First-principles data

crystal & symmetry & case & method & density of states within about 0.4 eV of the Fermi level [states/eV per atom] \\
\hline
Mo$_4$Ta$_5$ & P-3m1, trigonal & W incorporated on the Mo sublattice (WMo) (next to 8 Ta), 1 in 16 & r2SCAN meta-GGA & 0.788 \\